Computed values

Calculations on CrNi15Cu4 (space group P4/mmm) with r2SCAN meta-GGA yield a mean atomic volume of 10.8 A^3/atom. With r2SCAN meta-GGA, we obtain for Zn7Ga (space group I4/mmm) a mean atomic volume of 14.7 A^3/atom. Calculations on the cesium rubidium palladium fluoride CsRb2PdF6 (space group P21/c, no. 14) with r2SCAN meta-GGA yield a mean atomic volume of 20.5 A^3/atom. Calculations on LaAg2Al (space group P63/mmc) with r2SCAN meta-GGA yield a mean atomic volume of 23.0 A^3/atom. With r2SCAN+rVV10, we obtain for the Ba-Ir-Au compound Ba4IrAu (space group C2/c, no. 15) a mean atomic volume of 43.9 A^3/atom. Calculations on the Ca-Ag-Al compound CaAgAl (space group Imma, no. 74) with r2SCAN meta-GGA yield a mean atomic volume of 21.1 A^3/atom. With r2SCAN meta-GGA, we obtain for V4WRu5 (space group P4/mmm) a mean atomic volume of 13.7 A^3/atom. Calculations on the silver copper zirconium telluride AgCuZrTe3 (space group C2/m, no. 12) with r2SCAN+rVV10 yield a mean atomic volume of 26.6 A^3/atom. With r2SCAN+rVV10, we obtain for C18H16N4O (space group C2/c, no. 15) a mean atomic volume of 9.2 A^3/atom. Calculations on the platinum gold silicide Pt3AuSi6 (space group R-3m, no. 166) with r2SCAN meta-GGA yield a mean atomic volume of 16.4 A^3/atom. With r2SCAN+rVV10, we obtain for Cs2GeI2Br2 (space group I4/mmm, no. 139) a mean atomic volume of 40.9 A^3/atom. With r2SCAN meta-GGA, we obtain for the Mn-Ni-Pt compound MnNiPt6 (space group P4/mmm, no. 123) a mean atomic volume of 14.6 A^3/atom. With r2SCAN meta-GGA, we obtain for the calcium iron phosphide CaFe5P3 (space group Cmcm, no. 63) a mean atomic volume of 13.9 A^3/atom. Calculations on ScZr3C2Te2 (space group P3m1, no. 156) with r2SCAN meta-GGA yield a mean atomic volume of 18.2 A^3/atom. With r2SCAN meta-GGA, we obtain for Ba2Cr2OSe2F2 (space group I4/mmm, no. 139) a mean atomic volume of 19.4 A^3/atom. With r2SCAN+U, we obtain for the copper manganese oxide Cu3Mn4O12 (space group Immm, no. 71) a mean atomic volume of 9.5 A^3/atom. With r2SCAN meta-GGA, we obtain for LaAgAl3 (space group I-4m2) a mean atomic volume of 21.1 A^3/atom. With r2SCAN+rVV10, we obtain for (H3O)2HfF6 (space group C2/c) a mean atomic volume of 8.9 A^3/atom. With r2SCAN meta-GGA, we obtain for Sc3Ru3AsP2 (space group P-62m, no. 189) a mean atomic volume of 15.4 A^3/atom. Calculations on the rubidium yttrium neptunium oxide Rb2YNpO6 (space group Fm-3m, no. 225) with r2SCAN meta-GGA yield a mean atomic volume of 15.9 A^3/atom. With r2SCAN meta-GGA, we obtain for Y2Pt3Si2 (space group Pbam) a mean atomic volume of 17.7 A^3/atom. With r2SCAN meta-GGA, we obtain for the calcium zinc nitride Ca4Zn2N (space group I41/amd, no. 141) a mean atomic volume of 23.6 A^3/atom. Calculations on C12H8CoN8 (space group P-1, no. 2) with r2SCAN+rVV10 yield a mean atomic volume of 10.1 A^3/atom. With r2SCAN meta-GGA, we obtain for the Y-Co-Ir-Ga compound Y2CoIrGa4 (space group Amm2, no. 38) a mean atomic volume of 17.8 A^3/atom.